Computed values

compound	case	method	remark	result
MoO2F2* → MoO2F* + F* on Mo(110) already carrying 14.3 × 10¹⁴ Al adatoms/cm²	slab cell with a surface area of 1.12 nm²	harmonic transition-state theory on rev-vdW-DF2	this method missed its lab check on clean surfaces' barriers; an adsorbed state may be short-lived; it may split as it lands; may be too fast, as any rise to the separated fragments isn't counted	200 °C forward rate constant, log10(k/s⁻¹) 12.5; 300 °C forward rate constant, log10(k/s⁻¹) 12.6; 400 °C forward rate constant, log10(k/s⁻¹) 12.6
hydroxylated wz-ZnO(0001) at a bridging-OH density of 5.6 nm⁻²	reaction O-H* + InCl3 → O-InCl2* + HCl (first ligand exchange), A_cell = 1.08 nm²	r²SCAN+rVV10	the polar slab has an unscreened field	vacuum-aligned highest occupied eigenvalue of the initial slab -4.21 eV; lowest unoccupied energy level of the starting slab with respect to vacuum -2.68 eV; vacuum-aligned highest occupied eigenvalue of the slab in the final state without any gas-phase product -5.86 eV; E_LUMO of the reacted slab vs. vacuum (any gas-phase product removed) -4.29 eV